Simulation summary

formula	space group	system	functional	result
Ag6ZnGa	P4/mmm	(112) surface	RPBE	DFT (RPBE) adsorption energy for O* 1.02 eV
Ca<sub>2</sub>RhZn<sub>6</sub>(11-20) surface	No. 164	-	r2SCAN	vacuum work function 3.44 eV
F<sub>6</sub>KLiPb	No. 163	ion: Li, by: vacancy, directions: 1	r2SCAN (on a learned potential's structures, which DFT didn't relax again where its forces were small, with any size correction from that potential's own relaxations)	migration energy for vacancy-mediated Li diffusion along the most favorable pathway 0.85 eV
Ni<sub>3</sub>RuSc<sub>4</sub>(110) surface	No. 123	-	r2SCAN	r2SCAN molecular adsorption energy of H<sub>2</sub>S -1.14 eV